Simulation summary

DFT-PBEsol predicts that CdCs₂Se₃SnTe in P2₁ has a hole effective mass (harmonic mean over directions) of 0.626 mₑ and an energy relative to the Cm ordering of -2.293 meV atom⁻¹.